Compound, Space group, Method, Energy separation between the spin-up and spin-down valence band maxima [eV], Absolute difference between majority- and minority-spin CBM energies [eV]
CaNi2F6, "P-31m, #162", r2SCAN+U, 0.01, 0.55